interstitial O near the interface of SiO2 on 4H-SiC(1-100), 4.7 Å into the amorphous SiO2 from interface 2, bonded to 1 O + 1 Si at charge 0, bonded to 2 Si at charge -2; HSE06 (remark: one site in one model); net spin moment, q = -1: 1 Bohr magnetons; closest-neighbor bond length of the O atom, to Si, charge state -1: 1.661 Å; atomic charge of O in the intrinsic atomic orbital basis, charge state -1: -0.58 e; maximum Hirshfeld spin moment on a single atom (O), charge state -1: 0.79 Bohr magnetons